Calculated properties

compound & symmetry & case & functional & remark & result \\
\hline
Ag₅CaLa₄ (1 1 0) surface & P4/mmm, #123 & 7.8 Å thick layer & DFT (r2SCAN) & - & density of states N(E) averaged over approximately E_F ± 0.2 eV 0.951 states/eV per atom \\
LaPd₄Sn₂ (1 0 0) surface & P4₂/mnm, #136 & 8.0 Å thick layer & MS0 & - & density of states N(E) averaged over approximately E_F ± 0.2 eV 0.486 states/eV per atom \\
Cu₄La₅Zn (1 0 1) surface & P4/mmm, #123 & 14.1 Å thick layer & DFT-PBEsol & - & density of states N(E) averaged over approximately E_F ± 0.2 eV 0.863 states/eV per atom \\
Ta2NbAsP2 & - & (010) film, about 15 Å thick ({10-10} on the underlying hexagonal axes) & hybrid DFT (HSE06) & - & density of states N(E) averaged over approximately E_F ± 0.2 eV 0.191 states/eV per atom \\
CoMnTe₂ & P4̄m2, #115 & two-dimensional crystal, 2 layers thick & hybrid DFT (HSE06) & - & density of states N(E) averaged over approximately E_F ± 0.2 eV 0.243 states/eV per atom; near-E_F spin polarization 27.92 %; largest on-site spin moment 4.224 μ_B \\
In4Sn & P4/nbm & (001) surface, 13.1 Å film & DFT (LDA) & - & density of states N(E) averaged over approximately E_F ± 0.2 eV 0.512 states/eV per atom \\
Mo2C & P-31m & - & hybrid DFT (HSE06) & - & density of states N(E) averaged over approximately E_F ± 0.2 eV 0.503 states/eV per atom \\
Cu₄LaSc (101̄0) surface & P6/mmm, #191 & 3.7 Å thick layer & DFT-PBEsol & doubtful & density of states N(E) averaged over approximately E_F ± 0.2 eV 0.962 states/eV per atom \\
La2PtGa & P21/m & (010) surface, 8.6 Å film & hybrid DFT (HSE06) & - & density of states N(E) averaged over approximately E_F ± 0.2 eV 0.850 states/eV per atom \\
BaGa₂Ir & P6₃/mmc, #194 & - & vdW-DF-cx & - & density of states N(E) averaged over approximately E_F ± 0.2 eV 0.773 states/eV per atom \\
Pt2Cu & Cmcm & (100) surface, 5.6 Å film & hybrid DFT (HSE06) & - & density of states N(E) averaged over approximately E_F ± 0.2 eV 0.651 states/eV per atom \\
MnPt₂Sc (1 0 0) surface & I4/mmm, #139 & 8.2 Å thick layer & vdW-DF & - & density of states N(E) averaged over approximately E_F ± 0.2 eV 0.680 states/eV per atom; near-E_F spin polarization -13.01 %; largest on-site spin moment 4.375 μ_B \\